At the r2SCAN+D3(BJ)-ATM level, CaSnO3 (calcium tin oxide) (space group Cmcm, #63) (-2% uniaxial strain along [100]) shows a lowest optical phonon at the zone centre (negative if imaginary) of 92.27 cm⁻¹, a mean electronic relative permittivity of 3.878 and a long-wavelength refractive index (mean over directions) of 1.969. According to optB88-vdW, IrNiSi2 (iridium nickel silicide) (space group Pmn2_1, #31) has a density of states within about 0.2 eV of the Fermi level of 0.178 states/eV per atom. According to HSE06, CsCl-type PdAl (+1.12% shear strain between [110] and [001]) (remark: without LO-TO splitting) has a highest zone-center phonon of 236 cm⁻¹. At the HSE06 level, Bi3InO (bismuth indium oxide) (space group Pm-3m, #221) shows a formation energy of 0.03 eV per atom. At the r2SCAN level, LaCoAl5 intermetallic (space group P4/mmm, #123) (at 3 GPa) (remark: without LO-TO splitting) shows a highest zone-center phonon of 395 cm⁻¹. At the optB88-vdW level, H2InBr5 (space group P1, #1) shows a volume of 28.2 Å³ per atom. At the PET-OMat-S (machine-learned potential) level, BeCd4Se3Te2 (space group Imm2) (at 1 GPa) (remark: without LO-TO splitting) shows a highest zone-center phonon of 435 cm⁻¹. At the r2SCAN level, ReInAl2 (space group I4/mmm) (on the lattice of MnInAl2) shows a density of states within about 0.2 eV of the Fermi level of 0.618 states/eV per atom and a mean Fermi velocity of 3.406 10⁵ m/s.